{"formula": "rutile SnO2", "case": "interstitial Cu (Cu_i) diffusion, q = +1", "xc": "HSE06", "ΔEm ([0 0 1] direction) [eV]": 0.03}
{"formula": "ordered Mg0.5Zn0.5S", "sg": "P-4m2", "xc": "r2SCAN with HSE06 band edges", "p-type pinning energy E_pin(p) − E_VBM [eV]": 0.17, "n-type pinning energy below the conduction band minimum [eV]": 0.00}
{"formula": "MgGeTeO6", "sg": "P-31c", "case": "N substitutional on O (N_O)", "xc": "r2SCAN with HSE06 band edges", "emission FWHM at room temperature for hole capture in charge state -1 [eV]": 0.71}
{"formula": "DyPtSb", "sg": "F-43m", "case": "Sb monovacancy (V_Sb), growth conditions giving the lowest defect formation energy", "xc": "r2SCAN with HSE06 band edges", "remark": "further charges may be stable", "formation energy at the VBM for charge state +2 [eV]": 3.57, "formation energy at the VBM for charge state +1 [eV]": 2.88, "formation energy at the VBM for charge state 0 [eV]": 3.03, "formation energy at the VBM for charge state -3 [eV]": 5.59}
{"formula": "Ba2YCu5S6", "sg": "C2/m", "case": "(100) surface, ending in Ba over S", "xc": "r2SCAN", "height of occupied surface states above the valence-band maximum (VBM) [eV]": 0.14, "mean tensile surface stress (τ11 + τ22)/2 [N/m]": -1.1}
{"formula": "SrZr(PO4)2(011)", "sg": "P-1", "case": "outermost layer O, subsurface 2 O", "xc": "r2SCAN", "height of occupied surface states above the valence-band maximum (VBM) [eV]": 0.91, "mean tensile surface stress (τ11 + τ22)/2 [N/m]": 0.7}
{"formula": "Pd2Sn(100)", "sg": "Pnma", "case": "outermost layer Pd, subsurface Pd and Sn", "xc": "r2SCAN", "mean tensile surface stress (τ11 + τ22)/2 [N/m]": 1.2}
{"formula": "Gd(NO3)(OH)2(100)", "sg": "P2_1", "case": "outermost layer 2 O, subsurface H, from the bulk band edges", "xc": "HSE06", "ionization potential [eV]": 8.56}
{"formula": "Na2BaMg(PO4)2(01-12)", "sg": "P-3", "case": "outermost layer O, subsurface NaO, from the bulk band edges", "xc": "r2SCAN", "ionization potential [eV]": 6.95}
{"formula": "Cu2CdGeSe2S2", "sg": "Fmm2", "case": "Sb on Ge's site, in the growth that favours it most", "xc": "r2SCAN with HSE06 band edges", "midgap formation energy [eV]": 1.19}
{"formula": "Ca2Pd2Al(001)", "sg": "C2/c", "case": "outermost layer Al, subsurface Ca and, on the other side, outermost layer Ca, subsurface 2 Pd", "xc": "r2SCAN", "averaged surface energy E_surf [J m-2]": 1.17, "azimuthally averaged mean surface stress (tensile > 0) [N/m]": 1.1}
{"formula": "ordered Mg0.5Zn0.5Te", "sg": "P-4m2", "case": "Co substitutional on Mg (Co_Mg)", "xc": "r2SCAN+rVV10 with HSE06 band edges", "remark": "further charges may be stable", "trap level Et − Ev (0/-) [eV]": 1.84, "trap depth Ec − Et (0/-) [eV]": 0.70}
{"formula": "hexagonal GaP(10-10)", "case": "outermost layer GaP, subsurface GaP, from the bulk band edges", "xc": "HSE06", "electron affinity χ [eV]": 3.44, "measured": "GaP (F-43m): electron affinity = 4 eV (300 K)"}
{"formula": "ordered Mg0.5Zn0.5Se", "sg": "Cm", "case": "Li substitutional on Zn (Li_Zn), 2a position with (x, y, z) = (0.75, 0, 0.25)", "xc": "r2SCAN+rVV10 with HSE06 band edges", "remark": "further charges may be stable", "number of singly occupied orbitals in the 0 charge state": 1, "number of singly occupied orbitals in the -1 charge state": 0.00}
{"formula": "AlN", "case": "interstitial O (O_i) diffusion, q = -2", "xc": "RPA+ on r2SCAN's orbitals", "remark": "this method missed its lab check", "ΔEm for migration in the (0 0 1) plane [eV]": 1.24}
{"formula": "2H-MoS2", "case": "F-Se pair (F_S–Se_S)", "xc": "HSE06", "remark": "shallow levels aren't counted", "highest stable charge state [e]": 1}
{"formula": "InxMo1−xN (x = 0.625)", "sg": "P6_3mc", "case": "randomly mixed alloy", "xc": "r2SCAN", "remark": "The cell didn't keep the structure that is given, since its atoms moved up to 1.7 Å from their sites and it was strained by 5%, so its values are those of a distorted form", "formation energy [eV atom⁻¹]": -0.03}
{"formula": "BN", "sg": "P6_3/mmc", "case": "C substitutional on N (C_N)", "xc": "r2SCAN+rVV10 with HSE06 band edges", "remark": "further charges may be stable; The perfect crystal gains by a distortion that a defect or a carrier set off in another calculation, so it is probably unstable at 0 K, and these numbers are for the undistorted form", "trap level Et − Ev (0/-) [eV]": 2.42, "trap depth Ec − Et (0/-) [eV]": 2.35}
{"formula": "2H-WSe2", "sg": "P6_3/mmc", "case": "Mo-O pair (Mo_W–O_Se)", "xc": "HSE06", "E_bind (> 0 is attractive) for Fermi level at the valence band maximum [eV]": -0.07, "E_bind (> 0 is attractive) for Fermi level in the middle of the gap [eV]": -0.07, "E_bind (> 0 is attractive) for Fermi level at the conduction band minimum [eV]": -0.07, "E_bind (> 0 is attractive) for neutral defects [eV]": -0.07}
{"formula": "BiPO4", "sg": "P21/m", "case": "(010) surface, ending in O over BiPO2", "xc": "r2SCAN", "outward relaxation of surface O atoms relative to the slab center [Å]": -0.03}
{"formula": "pyrochlore Pr2Ru2O7", "case": "neutral Pr monovacancy (V_Pr), Pr-rich chemical potentials", "xc": "r2SCAN", "energy of formation [eV]": 7.64}
{"formula": "YSeBr", "sg": "Pmmn", "xc": "r2SCAN+rVV10", "exfoliation energy per unit area [meV/Å²]": 13.6, "E_exfoliation [meV/atom]": 53, "ionisation energy of the monolayer [eV]": 6.71, "depth of the monolayer conduction band minimum below the vacuum level [eV]": 3.86}
{"formula": "Zr5Pt2.25Ir0.75", "sg": "P6_3/mcm", "case": "randomly mixed alloy", "xc": "r2SCAN", "volume [Å^3/atom]": 19.9}
{"formula": "MoCl3", "sg": "C2/m", "xc": "r2SCAN+U+rVV10", "single-layer thickness (outermost atoms, center to center) [Å]": 2.83, "layer strain upon isolation from the bulk [%]": 0.0, "bulk interlayer spacing [Å]": 5.87, "shortest interlayer contact distance d_min [Å]": 3.64}